Calculated properties

- gaseous ScCl2(OEt), name: dichloro(ethoxo)scandium: binary-encounter-Bethe (BEB) theory on G0W0 levels//ωB97X-D3(BJ) (remark: not checked against measurements) Maxwellian EII rate coefficient at kT_e = 2 eV 3.3e-16 m³/s, Maxwellian EII rate coefficient at kT_e = 3 eV 3.2e-15 m³/s, Maxwellian EII rate coefficient at kT_e = 5 eV 2.3e-14 m³/s, Maxwellian EII rate coefficient at kT_e = 10 eV 1.2e-13 m³/s
- Sb_6/ML-MoTe2 (ML = monolayer), most stable horizontal arrangement: r2SCAN+rVV10 (remark: the flat form isn't level) d_min(Sb-Sb) in the cluster 2.66 Å, nearest-neighbor distance to a surface Te atom 3.33 Å, Bader net charge on the supported cluster (positive = electron-deficient) 0.02 e, sum of the Hirshfeld spin moments of the cluster atoms 0.0 μB, E_adh (vs. isolated cluster at its as-adsorbed geometry, positive if bound) 1.23 eV
- α-quartz SiO2 (P3221), S on O's site next to Sn on Si's site, charge -1, spin 1/2, about C1 symmetry, nucleus: O with 2 Si at 1.61 Å, 3.33 Å from the atom with the most spin: HSE06 hybrid DFT spin-up minus spin-down p occupation in the atom's PAW sphere 0.007 electrons
- diamond cubic Si (Fd-3m), nearest-neighbor F_i–O_i pair, μ_tot(q = 0) = 1 μB, μ_tot(q = -1) = 0 μB, q = 0 in a metastable atomic configuration: r2SCAN + one-dimensional multiphonon theory with HSE06 coupling (remark: one charge is never the lowest (negative U); such values missed their lab check badly, and real capture can be far faster) direct NMP electron capture cross section, 300 K, charge state 0 7.6e-16 cm²